vdW-DF-cx run on BaAgTeF in P4/nmm, No. 129, Zn atom occupying an Ag lattice site, 1 out of 8 (remark: doubtful: it includes the strain energy of another functional's geometry) finished: substitution energy = 1.05 eV
HSE06 run on WC-type ZrTe, In atom occupying a Zr lattice site, 1 out of 18 finished: substitution energy = 3.24 eV
LDA run on 3R-GaSe, Ru atom occupying a Se lattice site (site 2 of 2), 1 out of 14 (remark: doubtful: it includes the strain energy of another functional's geometry) finished: substitution energy = 4.62 eV
HSE06 run on BaCu6As2 in P4/mmm, P substituting for As, 1 in 8 finished: substitution energy = -0.07 eV
PBEsol run on stannite Cu₂HgSnTe₄, Mn atom occupying a Cu lattice site, 1 out of 8 finished: substitution energy = 0.56 eV
OFR2 run on ScPt₂Sn in P6₃/mmc, No. 194, Ga atom occupying a Sn lattice site, 1 out of 8 (remark: doubtful: it includes the strain energy of another functional's geometry) finished: substitution energy = -0.24 eV
r2SCAN run on Ca₄RhAg₃ in R3̄m, No. 166, Pd atom occupying a Rh lattice site, 1 out of 4 finished: substitution energy = -0.63 eV
r2SCAN run on K₂InBiBr₆ in R3, No. 146, Zn atom occupying an In lattice site, 1 out of 4 (remark: doubtful) finished: substitution energy = 1.13 eV
MACE-MPA-0 (machine-learned potential) run on Al₂BP₂As in P3m1, No. 156, Si atom occupying an Al lattice site (site 4 of 4), 1 out of 16 finished: substitution energy = 0.54 eV
HSE06 run on UAgCu₄ in F4̄3m, No. 216, Ta atom occupying a U lattice site, 1 out of 4 (remark: not the ground state; doubtful: it includes the strain energy of another functional's geometry) finished: substitution energy = -1.06 eV
r2SCAN+rVV10 run on 6H-SiC in P6₃mc, No. 186, Pd atom occupying a Si lattice site (site 3 of 3), 1 out of 24 finished: substitution energy = 5.24 eV
PBEsol run on SrCa2Cu2 in P4/mbm, K substituting for Sr, 1 in 6 finished: substitution energy = 0.84 eV
N12 run on Nb2Pt3 in C2/m, Fe substituting for Pt (next to 8 Nb and 4 Pt), 1 in 21 (remark: doubtful: it includes the strain energy of another functional's geometry) finished: substitution energy = 1.52 eV
LDA run on Ag₂CdSiS₄ in Pmn2₁, No. 31, Cu atom occupying a Cd lattice site, 1 out of 4 (remark: doubtful: it includes the strain energy of another functional's geometry) finished: substitution energy = 0.94 eV
PBEsol run on triclinic La₂W₂O₉, Y atom occupying a W lattice site (6-fold site), 1 out of 4 finished: substitution energy = 4.36 eV
AM05 run on ordered Mg₀.₇₅Cd₀.₂₅O in Pmn2₁, No. 31, Sb atom occupying a Mg lattice site (site 1 of 2), 1 out of 12 (remark: doubtful: it includes the strain energy of another functional's geometry) finished: substitution energy = 4.93 eV